Computed values

ScHfSn (P6$_3$/mmc, No. 194) by r2SCAN meta-GGA → width of the hyperbolic energy window 0.00 eV, CIE 1976 a,b chroma 3, L* colour parameter 75, a* (+ red, − green) 3, b* component in CIE L*a*b* color space -1, smallest principal value of ħω_p 2.90 eV
HgBeTe2 (I-42d, tetragonal) by strained cells' levels (r2SCAN, without spin-orbit coupling) → conduction-band deformation potential 3.3 eV
Sr$_3$In$_2$Ge (Cmcm, No. 63) by isotropic Eliashberg theory in r2SCAN → r2SCAN-based isotropic Migdal–Eliashberg critical temperature corrected for spin-orbit interaction where applicable 0.0 K
SiC$_4$N$_4$H$_{10}$ (C2/c, No. 15) by r2SCAN meta-GGA → ΔE$_f$ -0.2 eV per atom
CuGePS (R3m, No. 160) by r2SCAN meta-GGA → electron-phonon coupling strength calculated with r2SCAN at a hole concentration of 0.1 per atom 0.14, logarithmic average phonon frequency ω$_{log}$ at 0.1 holes per atom in r2SCAN 16.7 meV, r2SCAN superconducting transition temperature from anisotropic theory with 0.1 holes per atom 0.0 K, r2SCAN T$_c$ for p-type doping of 0.1 holes per atom 0.0 K
Mg2CdTeSe2 (Cmc21) by r2SCAN meta-GGA → magnetization M 0.0 μB/atom
Ag$_2$InGaS$_4$ (I-4, No. 82), gap: HSE06, wavelength: 248, thickness: 500 by r2SCAN with independent particles and HSE06's gap → polarization anisotropy of the absorption onset 0.20 eV, linear absorption coefficient at a wavelength of 248 nm 32.80 per μm, photovoltaic efficiency limit for an absorber thickness of 500 nm 22.5 %, high-frequency dielectric constant ε$_∞$ in the independent-particle approximation 5.92
Fe$_9$O$_{10}$ (P-1, No. 2), gap: own, wavelength: 700, thickness: 200 by r2SCAN+U → calculated absorption onset relative to the band gap 0.13 eV, index of refraction n for 700 nm light 2.28, birefringence Δn at 700 nm 0.127